DFT results

Si, Cd interstitial, charge +1, spin 1/2, about Td symmetry, nucleus: Cd with 10 Si at 2.53 to 2.80 Å, part of the defect and with the most spin / r2SCAN on HSE06 geometries (remark: this charge is never the stable one; probably depends on the cell's size; the isotropic part lacks core polarization) / isotropic hyperfine parameter a(¹¹¹Cd) -3333 MHz / ¹¹¹Cd dipolar hyperfine constant A_dip (A∥ = A_iso + 2A_dip) 0.00 MHz